| Compound | System | Method | Remark | Result |
|---|---|---|---|---|
| one Hf atom on free-standing monolayer 1H-WSe2 with two neighbouring empty Se columns | - | r2SCAN+rVV10 | not checked against measurements; leaving the opening costs more | energy barrier for passing through the monolayer from the landing site 1.41 eV |
| polar Pca2₁ phase of Hf0.5Zr0.5O2 with 6.25 cat.% Pr and compensating vacancies on 1.56% of O sites | σ = 0, single SQS configuration, Hf15Zr15Pr2O63 | PBEsol | - | orientationally averaged static dielectric constant, clamped cell 24.9; ε11^S (static, a = long axis) 21.7; static dielectric constant along b at fixed strain 26.6; static dielectric constant along the polar c axis at fixed strain 26.4 |